Computed values

r2SCAN+rVV10 on r2SCAN geometries run on adsorbate-free monoclinic HfO2(-111), one impact of a neutral 25 eV He atom, 0 K slab, normal-incidence trajectory whose line lies 0.80 Å from O 1.2 Å under the top and 1.59 Å from Hf 1.2 Å under the top (remark: not checked against measurements; one trajectory, not a mean) finished: post-impact energy change, relaxed slab holding the He plus departed species at rest, referenced to the pristine slab plus free projectile = 1.07 eV
PBEsol on r2SCAN geometries run on bare silicon (100) with p(2×2) dimer buckling, one impact of a neutral 50 eV Ar atom, perpendicular impact, aimed 1.79 Å laterally from a surface Si atom at the very top and 0.84 Å from a deeper Si atom 1.4 Å beneath the top, 0 K slab (remark: not checked against measurements; not converged with the k-mesh; one trajectory, not a mean) finished: post-impact energy of the relaxed slab and all species leaving it, kinetic energy excluded, with respect to the original slab and the isolated projectile = 9.43 eV